DFT results

With GGA-PBEsol, we obtain for PdBaP (#109) an electronic density of states near the Fermi level (within about 0.2 eV) of 0.586 states/eV per atom, a GH of 31.65 GPa, a Hill-averaged Young's modulus of 83.50 GPa, an elastic tensor component C11 of 104.2 GPa, an elastic tensor component C12 of 58.79 GPa and an elastic tensor component C13 of 58.31 GPa.

With LDA, we obtain for the (110) facet of AlGa4La (#63) (4.3 Å film) an electronic density of states near the Fermi level (within about 0.2 eV) of 0.500 states/eV per atom.

Calculations on the (11-20) facet of VTaB4 (#191) (7.6 Å film) with r²SCAN+D3(BJ)-ATM+SOC yield an electronic density of states near the Fermi level (within about 0.2 eV) of 0.281 states/eV per atom.

Calculations on a thin (110)-oriented layer of Zn4ScLa5 (about 8 Å thick, with Cu for the outermost Zn) with r²SCAN yield an electronic density of states near the Fermi level (within about 0.2 eV) of 1.160 states/eV per atom.

Calculations on the (010) facet of Ti3ZrN2 (#38) (3.5 Å film) with r²SCAN+SOC yield an electronic density of states near the Fermi level (within about 0.2 eV) of 0.778 states/eV per atom.

Calculations on the (110) facet of CdLi2Ge (#225) (6.7 Å film) with r²SCAN+rVV10 yield an electronic density of states near the Fermi level (within about 0.2 eV) of 0.395 states/eV per atom.

Calculations on the (101) facet of RhNb2 (#140) (6.0 Å film) with vdW-DF-C09 yield an electronic density of states near the Fermi level (within about 0.2 eV) of 1.065 states/eV per atom.

Calculations on the (001) surface of BaCuSn2 (Cmcm) (9.2 Å film) with LDA yield an electronic density of states near the Fermi level (within about 0.2 eV) of 0.587 states/eV per atom.

Calculations on the (101) facet of AlW (#129) (11.3 Å film) with GGA-PBEsol yield an electronic density of states near the Fermi level (within about 0.2 eV) of 0.462 states/eV per atom.

Calculations on a (001) film of SrNi2In2 (about 10 Å thick (on the ordered crystal's own axes), with Sn for the outermost In) with r²SCAN (remark: doubtful) yield an electronic density of states near the Fermi level (within about 0.2 eV) of 0.662 states/eV per atom.

With r²SCAN+SOC, we obtain for the (110) facet of GaAu2Zr (#225) (7.0 Å film) (remark: doubtful) an electronic density of states near the Fermi level (within about 0.2 eV) of 0.625 states/eV per atom.

Calculations on BaRh2In (P63/mmc) with GGA-PBEsol yield an electronic density of states near the Fermi level (within about 0.2 eV) of 0.740 states/eV per atom, a GH of 26.63 GPa, a Hill-averaged Young's modulus of 70.67 GPa, an elastic tensor component C11 of 172.2 GPa, an elastic tensor component C12 of 85.92 GPa and an elastic tensor component C13 of 17.51 GPa.